Computed values

* bixbyite Y2O3(111) fluorinated to 9.3 F nm⁻², etch step *YF2 + HF(g) → *YF2-F + H (on 1 O) (HF splitting its H-F bond), one Y whose initial neighbour distances are O 2.20, O 2.22, O 2.28, O 2.33, F 2.29, F 2.38 Å, in a 1.94 nm² cell: r²SCAN+rVV10 (remark: the surface has many forms, and lower ones may exist) new Y-F bond length in the product 2.09 Å